First-principles data

## BaLiAs (P-6m2)
GGA-PBE results
lattice constant a: 4.550 Å
lattice constant c: 4.620 Å
density: 4.395 g/cm³
mean distance to the nearest neighbour: 2.917 Å
shortest distance from Ba to its first shell of neighbours: 3.498 Å
longest distance from Ba to its first shell of neighbours: 3.498 Å

## Ga5AlN4P2 (Cm), +1% biaxial strain in the (001) plane
GGA-PBE results
lattice constant a: 12.86 Å
lattice constant b: 3.457 Å
lattice constant c: 8.117 Å
density: 4.729 g/cm³
mean distance to the nearest neighbour: 2.038 Å
shortest distance from Ga to its first shell of neighbours: 1.958 Å

## CrSSe (P3m1), (0001)-plane biaxial strain: +0.5%
rev-vdW-DF2 results
lattice constant a: 3.408 Å
lattice constant c: 21.90 Å
density: 4.917 g/cm³
mean distance to the nearest neighbour: 2.398 Å
shortest distance from Cr to its first shell of neighbours: 2.322 Å
longest distance from Cr to its first shell of neighbours: 2.506 Å

## Al2NP (P3m1)
GGA-PBE results
lattice constant a: 3.486 Å
lattice constant c: 5.797 Å
density: 2.693 g/cm³
mean distance to the nearest neighbour: 2.036 Å

## Zn3InGaO6 (R3m), +2% uniaxial strain along [0001]
GGA-PBE results
lattice constant a: 3.320 Å
lattice constant c: 42.89 Å
density: 5.801 g/cm³
mean distance to the nearest neighbour: 2.016 Å
shortest distance from O to its first shell of neighbours: 1.917 Å
longest distance from O to its first shell of neighbours: 2.222 Å

## VAuO2 (R-3m)
PBE+D3(BJ) results
lattice constant a: 2.812 Å
density: 8.728 g/cm³
mean distance to the nearest neighbour: 2.151 Å
shortest distance from O to its first shell of neighbours: 1.931 Å
longest distance from O to its first shell of neighbours: 1.931 Å

## CrAgCaF6 (P-31c)
PBE+U results
lattice constant a: 5.689 Å
lattice constant c: 9.503 Å

## InGa3Se3S (P3m1), +1% uniaxial strain along [0001]
PBE+D3(BJ) results
lattice constant a: 3.790 Å
lattice constant c: 16.21 Å
density: 4.882 g/cm³
mean distance to the nearest neighbour: 2.483 Å
shortest distance from Ga to its first shell of neighbours: 2.448 Å
longest distance from Ga to its first shell of neighbours: 2.628 Å

## Sn2HfSe6, atomically thin sheet
GGA-PBEsol results
lattice constant a: 3.767 Å
lattice constant b: 19.73 Å
mean distance to the nearest neighbour: 2.683 Å
height between the outermost atoms: 3.191 Å
shortest distance from Hf to its first shell of neighbours: 2.668 Å
longest distance from Hf to its first shell of neighbours: 2.698 Å

## YSiGeNbS8 (I-4m2), (001)-plane biaxial strain: -3%
DFT-LDA results
lattice constant a: 8.006 Å
lattice constant c: 7.528 Å
density: 3.710 g/cm³
mean distance to the nearest neighbour: 2.218 Å
shortest distance from Nb to its first shell of neighbours: 2.474 Å
longest distance from Nb to its first shell of neighbours: 2.609 Å

## Zr2BiKO6 (Pmm2)
GGA-PBE results
lattice constant a: 4.144 Å
lattice constant b: 8.415 Å
lattice constant c: 4.252 Å
density: 5.897 g/cm³
mean distance to the nearest neighbour: 2.157 Å
shortest distance from O to its first shell of neighbours: 1.983 Å

## Sc3Y2N5 (C2/m), (001)-plane biaxial strain: +1.5%
GGA-PBEsol results
lattice constant a: 10.48 Å
lattice constant b: 4.725 Å
lattice constant c: 7.348 Å
density: 4.980 g/cm³
mean distance to the nearest neighbour: 2.259 Å
shortest distance from Y to its first shell of neighbours: 2.309 Å

## Cu4Co3 (R-3m), (0001)-plane biaxial strain: +1%
GGA-PBEsol results
lattice constant a: 2.492 Å
lattice constant c: 43.27 Å
density: 9.227 g/cm³
mean distance to the nearest neighbour: 2.492 Å
shortest distance from Co to its first shell of neighbours: 2.492 Å
longest distance from Co to its first shell of neighbours: 2.511 Å

## Cu2NI (I-4m2)
DFT-LDA results
lattice constant a: 3.544 Å
lattice constant c: 11.96 Å
density: 5.927 g/cm³
mean distance to the nearest neighbour: 2.009 Å
shortest distance from I to its first shell of neighbours: 2.586 Å
longest distance from I to its first shell of neighbours: 2.586 Å

## HfZrMnSi4 (Cmcm)
GGA-PBE results
lattice constant a: 3.686 Å
lattice constant b: 33.02 Å
lattice constant c: 3.672 Å

## collapsed tetragonal calcium iron arsenide (I4/mmm)
GGA-PBEsol results
lattice constant a: 3.930 Å
lattice constant c: 10.19 Å
density: 6.364 g/cm³
mean distance to the nearest neighbour: 2.445 Å
experiment: a = 3.872, c = 11.73 Å (tetragonal, 297 K)